[GGA-PBEsol] Sc3NiAu2 (space group P-3m1), (10-10) surface, 12.1 Å film: density of electronic states g(E) within roughly 0.2 eV on either side of the Fermi level = 0.753 states/eV per atom